crystal	system	theory	remark	Ir 4f7/2 core-level binding energy relative to EF (calibrated against one experimental peak) [eV]	Ir 4f7/2 CLS relative to the substrate component [eV]
bare Ir(111) slab	surface Ir atom (bonded to 9 Ir, and to Hf of the adsorbate; level with the adsorbate-free surface's top heavy atom) beside intact adsorbed HfCl4, surface concentration Γ = 0.98 nm⁻²	PBEsol ΔSCF on r2SCAN+rVV10 geometries	its lab check passed, but had no case like this	60.41	-0.40